Simulation summary

Hf$_{2}$SbTe$_{2}$ (R$\bar{3}$m) was studied in r2SCAN+rVV10, where its size of the Sb NMR quadrupolar coupling C$_{Q}$ equals 36.8 MHz, its highest ν$_{NQR}$(Sb) equals 11.0 MHz, its EFG V$_{zz}$ (Te) equals -1.53 ×10²¹ V/m² and its asymmetry parameter of the electric field gradient at Te equals 0.00. Within r2SCAN, YbNi$_{4}$P$_{2}$ (P4$_{2}$/mnm) is found to have an interband contribution to ε$_{2}$ at 0.5 eV of 117, an interband contribution to ε$_{2}$ at 0.75 eV of 53, an interband contribution to ε$_{2}$ at 1 eV of 30, an interband contribution to ε$_{2}$ at 1.25 eV of 24, an interband contribution to ε$_{2}$ at 1.5 eV of 21 and an interband contribution to ε$_{2}$ at 2 eV of 14. Within r2SCAN, Y$_{2}$MnRh$_{4}$Ge$_{3}$ (P$\bar{4}$m2) is found to have an avg. Bader vol. (Y) of 15.3 Å3, an avg. Bader vol. (Mn) of 12.7 Å3, an avg. Bader vol. (Rh) of 20.6 Å3 and an avg. Bader vol. (Ge) of 16.5 Å3. LiUO2(BO3) (P21/c) was studied in r2SCAN, where its avg. Bader vol. (Li) equals 3.3 Å3, its avg. Bader vol. (U) equals 14.2 Å3, its avg. Bader vol. (B) equals 1.5 Å3 and its avg. Bader vol. (O) equals 16.3 Å3.